Computed values

Lu$_{2}$MnS$_{4}$(111) slab (Fd$\bar{3}$m, #227) | r²SCAN | surface energy σ: 0.86 J/m2
Ti$_{4}$WC$_{5}$ (C2/m, #12) | r²SCAN | Wulff-averaged surface energy: 1.606 J/m2 | degree of flatness of the equilibrium particle shape: 1 | elongation of the Wulff shape: 1.02 | sphericity of the Wulff shape: 0.81 | formation energy of a 5-nanometer particle: -0.678 eV/atom
Hf6N5 (C2/m), dilute Sb solute | r²SCAN | dissolution energy of antimony: 4.79 eV | Sb solution enthalpy at saturation: 5.67 eV | volume change per Sb solute atom: 13.6 Å^3
MnP-type palladium monosilicide(011) slab (Pnma, #62) | r²SCAN | E$_{ads}$ of CO (r2SCAN): -0.667 eV